monoclinic Zr<sub>2</sub>Sc<sub>5</sub>B<sub>13</sub> (space group Pm, #6) by DFT (r2SCAN) → V/N 10.7 A^3/atom
Y2Mg11Si (space group P4/nmm) by DFT (r2SCAN) → density 2.42 g/cm³, energy above the convex hull of competing phases 73 meV/atom, cohesive energy 2.37 eV per atom, DOS at E<sub>F</sub> 0.48 per eV per atom
orthorhombic ZnZrSi (space group Pnma, #62), (001) face by DFT (r2SCAN) → work function φ 4.35 eV
monoclinic SnGa<sub>2</sub>ZnCaBaO<sub>8</sub> (space group Pc, #7) by hybrid DFT (HSE06) → calculated energy band gap 3.94 eV